1. Ca2Rh4InSb3 (P-4m2): r2SCAN lattice parameter a 4.360 angstrom, unit cell dimension c 11.05 angstrom
2. scheelite-type YVO₄ (I4₁/a, #88), Ge at the vanadium position, 12.5% Ge: r2SCAN lattice parameter a 5.031 angstrom, unit cell dimension c 11.20 angstrom, mean distance between the dopant and its 4 nearest neighbours 1.765 angstrom, ΔV/V (per-atom volumes) 0.102 %
3. Cu2InGaSe4 (I-42m), Cd substituting for Ga, 1 in 4: r2SCAN lattice parameter a 5.723 angstrom, unit cell dimension c 11.46 angstrom, mean distance between the dopant and its 4 nearest neighbours 2.616 angstrom, ΔV/V (per-atom volumes) 1.417 %
4. tetragonal YPt₂Cu₂ (I4/mmm, #139): r2SCAN lattice parameter a 3.769 angstrom, unit cell dimension c 12.11 angstrom
5. monoclinic Cu₂HfSSe₂ (C2/m, #12): HSE06 lattice parameter a 18.87 angstrom, length of lattice vector b 3.838 angstrom, unit cell dimension c 6.860 angstrom, mass per unit volume 6.657 g cm⁻³, average nearest-neighbour interatomic distance 2.409 angstrom, conventional unit cell angle β 95.44 deg
6. orthorhombic InGaAs₂ (Amm2, #38), Sn at the As position (next to 1 As and 5 In), 1 in 24: PBEsol lattice parameter a 16.62 angstrom, length of lattice vector b 5.507 angstrom, unit cell dimension c 5.587 angstrom, mean distance between the dopant and its 6 nearest neighbours 2.890 angstrom, ΔV/V (per-atom volumes) 0.993 %
7. tetragonal Ti₂VIr₂CoAl₂ (P4̄m2, #115), Zn at the Al position, 1 in 8: r2SCAN lattice parameter a 4.288 angstrom, unit cell dimension c 6.085 angstrom, mean distance between the dopant and its 14 nearest neighbours 2.805 angstrom, ΔV/V (per-atom volumes) -0.246 %
8. tetragonal WMo₁₄Al (P4/mmm, #123): r2SCAN lattice parameter a 6.292 angstrom, unit cell dimension c 6.295 angstrom
9. Ta4V2Si5 (C2/c), As substituting for Si (next to 3 Si, 5 Ta and 2 V), 1 in 20: r2SCAN lattice parameter a 9.268 angstrom, length of lattice vector b 16.39 angstrom, unit cell dimension c 4.966 angstrom, mean distance between the dopant and its 10 nearest neighbours 2.683 angstrom, ΔV/V (per-atom volumes) 0.363 %
10. CaB2S4 (Cccm), Na substituting for Ca, 1 in 6: r2SCAN lattice parameter a 5.192 angstrom, length of lattice vector b 9.868 angstrom, unit cell dimension c 9.846 angstrom, mean distance between the dopant and its 8 nearest neighbours 2.984 angstrom, ΔV/V (per-atom volumes) -0.016 %
11. rhombohedral RbTbS₂ (R3̄m, #166): PBEsol lattice parameter a 4.039 angstrom, unit cell dimension c 22.64 angstrom, mass per unit volume 4.807 g cm⁻³, average nearest-neighbour interatomic distance 2.884 angstrom, mean Rb–neighbor distance (6 nearest neighbors) 3.285 angstrom [measured: a = 4.07, c = 22.8 Å (α-NaFeO2 type, X-ray diffraction)]
12. Fe3RhPd2 (Cmmm): PBEsol lattice parameter a 3.782 angstrom, length of lattice vector b 11.40 angstrom, unit cell dimension c 3.655 angstrom, mass per unit volume 10.18 g cm⁻³, average nearest-neighbour interatomic distance 2.623 angstrom, separation of the closest pair of atoms 2.616 angstrom